compound & symmetry & theory & ρ [g/cc] & experiment \\
\hline
monoclinic barium triselenide & C2/m & r²SCAN+rVV10 & 5.38 & BaSe3 (BaS3 type, P-421m): density = 5.52 g/cm³ (X-ray powder diffraction) \\